DFT results

monoclinic ZrO2 (P21/c), Cl on O's site next to Si on Zr's site, charge 0, spin 1/2, on the O site with 3 Zr at a mean 2.09 Å, about C1 symmetry, nucleus: Zr with 7 O at 2.07 to 2.27 Å, 3.18 Å from the atom with the most spin | HSE06 (remark: hardly checked against measurements for such a metal; this charge is never the stable one; the orbital term is left out, and may be large; the isotropic part lacks core polarization) | ⁹¹Zr anisotropic hyperfine coupling constant b (A∥ = a + 2b): -7.20 MHz